Simulation summary

* La$_2$NiRu$_2$ (Immm, No. 71): r2SCAN elastic constant C$_{11}$ 156 GPa, elastic constant C$_{12}$ 94.1 GPa, elastic constant C$_{13}$ 65.7 GPa, elastic constant C$_{22}$ 209 GPa, elastic constant C$_{23}$ 80.8 GPa, elastic constant C$_{33}$ 126 GPa
* Y2CuSi2 (C2/m): r2SCAN elastic constant C$_{11}$ 168 GPa, elastic constant C$_{12}$ 66.3 GPa, elastic constant C$_{13}$ 46.4 GPa, elastic constant C$_{22}$ 183 GPa, elastic constant C$_{23}$ 55.1 GPa, elastic constant C$_{33}$ 193 GPa